Simulation summary

crystal & symmetry & system & method & remark & result \\
\hline
C-type dysprosium oxide & - & B at the O position (B_O) & r2SCAN with HSE06 band edges & an unsure finite-size correction; a charge may not be stable; the host's gap may be too narrow; the carriers probably lie mostly on the host's atoms; 4f levels left out & trap level E_t − E_v (5+/4+) 2.46 eV; trap depth E_c − E_t (5+/4+) 2.99 eV; trap level E_t − E_v (4+/3+) 2.61 eV; trap depth E_c − E_t (4+/3+) 2.84 eV \\
tetragonal rutile tin dioxide & - & W at an interstitial site (W_i) & G0W0@r2SCAN + r2SCAN relaxation energies & a lower state may be missing; spin-orbit coupling matters here, and is left out; less sure for a partly filled d or f shell; an unsure finite-size correction; the host's gap may be too narrow; not converged with the cell's size; not checked against measurements & trap level E_t − E_v (4+/3+) 2.06 eV \\
monoclinic hafnium oxide & P2_1/c & P at the O position (P_O), at the O site with 3 Hf neighbors (average distance 2.08 Å), spin moment 0 μB in the +5 charge state and 1 μB in the +4 charge state, with the +4 charge state in a metastable structure & HSE06 & it has rearranged away from the named sites; one charge is never the lowest (negative U) & trap level E_t − E_v (5+/4+) 3.03 eV; trap depth E_c − E_t (5+/4+) 2.69 eV \\
rhombohedral LaAlO3 & R-3c & interstitial Pt & G0W0@r2SCAN + r2SCAN relaxation energies & a lower state may be missing; spin-orbit coupling matters here, and is left out; less sure for a partly filled d or f shell; r2SCAN misplaces the host's 4f levels; the host's gap may be too narrow; not converged with the cell's size; not checked against measurements & trap level E_t − E_v (2+/0) 3.55 eV \\
alpha-alumina & R-3c & Si at the O position (Si_O) & HSE06 & a charge may not be stable; the host's gap may be too narrow & trap level E_t − E_v (3+/2+) 4.71 eV; trap depth E_c − E_t (3+/2+) 3.40 eV; trap level E_t − E_v (2+/+) 4.83 eV; trap depth E_c − E_t (2+/+) 3.28 eV; trap level E_t − E_v (+/0) 4.86 eV; trap depth E_c − E_t (+/0) 3.25 eV \\
C40 molybdenum disilicide & - & B at an interstitial site (B_i) & DD-RSH-CAM + a hydrogenic model with r2SCAN's band mass & an unsure finite-size correction; a lower state may be missing; this method missed its lab check & trap level E_t − E_v (+/0) 0.36 eV; trap depth E_c − E_t (+/0) 0.00 eV \\
IGZO & P2/m & Zn antisite on the Ga site complexed with Hf at the In position (Zn_Ga–Hf_In), cation-ordered cell, minimum-energy defect configuration for every charge state & HSE06 & not checked against measurements & trap level E_t − E_v (+/0) 0.44 eV; pressure coefficient of ε(+1/0) − E_V -14 meV/GPa; rate of change with pressure of E_C − E_T for the (+1/0) level 37 meV/GPa \\
an extra La atom in amorphous sp²-bonded BN & - & mean over cells' lowest sites & HSE06 on r2SCAN geometries & not checked against measurements; the glass is a bond-switching model; a charge between them is left out, as it didn't stay on the guest & trap level E_t − E_v (3+/+) 0.81 eV \\
ferroelectric lithium tantalate & - & Al at the Ta position (Al_Ta) & DD-RSH-CAM & a charge may not be stable & trap level E_t − E_v (3+/2+) 1.97 eV; trap depth E_c − E_t (3+/2+) 4.65 eV; trap level E_t − E_v (2+/+) 2.10 eV; trap depth E_c − E_t (2+/+) 4.52 eV \\
substitutional defect P_S in an unsupported 2H-MoS2 sheet one monolayer thick & - & - & r2SCAN+rVV10 & such values missed their lab check & trap level E_t − E_v (+/0) -0.33 eV; trap depth E_c − E_t (+/0) 2.10 eV; (+1/0) charge transition level relative to the vacuum level -6.49 eV; trap level E_t − E_v (0/-) 0.59 eV; trap depth E_c − E_t (0/-) 1.17 eV; (0/-1) charge transition level relative to the vacuum level -5.57 eV \\
Ru adatom defect in free-standing monolayer MoSe2 (2H phase) & - & - & dielectric-dependent range-separated hybrid r2SCAN & the same atoms are lower as another defect; such values missed their lab check & trap level E_t − E_v (+/0) 0.91 eV; trap depth E_c − E_t (+/0) 1.53 eV; (+1/0) charge transition level relative to the vacuum level -5.08 eV; trap level E_t − E_v (0/-) 1.95 eV; trap depth E_c − E_t (0/-) 0.48 eV; (0/-1) charge transition level relative to the vacuum level -4.03 eV \\
YAG garnet & - & B at the O position (B_O) & HSE06 & the host's gap may be too narrow & trap level E_t − E_v (3+/2+) 4.02 eV; trap depth E_c − E_t (3+/2+) 2.27 eV; trap level E_t − E_v (0/-) 4.68 eV; trap depth E_c − E_t (0/-) 1.61 eV; trap level E_t − E_v (-/2-) 5.52 eV; trap depth E_c − E_t (-/2-) 0.78 eV \\
rhombohedral barium titanate & - & Cr at an interstitial site (Cr_i) & HSE06 & a lower state may be missing; less sure for a partly filled d or f shell; a charge may not be stable; an unsure finite-size correction; the carriers may be the host's own; the host's gap is unsure; this method missed its lab check & trap level E_t − E_v (6+/5+) 0.21 eV; trap depth E_c − E_t (6+/5+) 4.08 eV \\
C & Fd-3m & As on C's site next to N on C's site, in its lowest form at each charge & DD-r2SCAN & - & trap level E_t − E_v (+/0) 3.15 eV; pressure coefficient of ε(+1/0) − E_V 0 meV/GPa; rate of change with pressure of E_C − E_T for the (+1/0) level 6 meV/GPa \\
3C-silicon carbide & - & carbon divacancy (V_C–V_C), most stable geometry for each charge state & r2SCAN & not checked against measurements & trap level E_t − E_v (2+/+) 0.97 eV; pressure coefficient of ε(+2/+1) − E_V -5 meV/GPa; rate of change with pressure of E_C − E_T for the (+2/+1) level 2 meV/GPa \\
rutile magnesium fluoride & P4_2/mnm & Y at the Mg position (Y_Mg) & DD-RSH-CAM & a lower state may be missing; the host's gap may be too wide; this method missed its lab check & trap level E_t − E_v (+/0) 12.15 eV; trap depth E_c − E_t (+/0) 2.06 eV; trap level E_t − E_v (0/-) 13.31 eV; trap depth E_c − E_t (0/-) 0.89 eV \\